Simulation summary

a-GaZnO (Ga:Zn = 2:1), O atom (of those within 4 Å) whose 1s level changes most at interstitial H (charge -1) by LAK on r2SCAN geometries (remark: such values missed their lab check; a learned potential made the glass; some sites include a lasting rearrangement of the glass; most sites probably have a lower form) → size of the quadrupole coupling C_Q of ¹⁷O (mean over the 7 sites where it's bonded to 3 Ga) 4.95 MHz, size of the quadrupole coupling C_Q of ¹⁷O (mean over the 4 sites where it's bonded to 1 Ga and 2 Zn) 4.23 MHz
the reaction Hf(cyclo[CCHCHCHCH])CpCl* → HfCpCl* + cyclo[CCHCHCHCH]* on Hf/N-terminated HfN(100) by rev-vdW-DF2 → Hf-C distance in the transition state (breaking bond) 4.12 Å, magnitude of the transition state's imaginary frequency (rigid slab) 7 cm-1, net Bader charge on the adsorbate in the transition state -1.46 e, zero-point correction to the forward barrier -0.04 eV
gas-phase protonolysis TS for Si(OCH3)4 + HBr → SiBr(OCH3)3 + CH3OH, singlet PES by ωB97X-D3(BJ) → magnitude of the imaginary frequency 61 cm-1, total Hirshfeld charge on the first reactant's atoms 0.11 e
N vacancy with added H near the interface of Si3N4 on the polar faces of GaN, 1.4 Å inside GaN from interface 1, Si3N4/GaN on the (0001) Ga face by hybrid DFT (HSE06) (remark: one site in one model; the passivant doesn't stay bonded at the defect; its depth differs with its charge; not checked against measurements) → passivation reaction energy (negative if exothermic) exchanging atoms with H2 molecules (Fermi level at mid-gap of GaN) -0.60 eV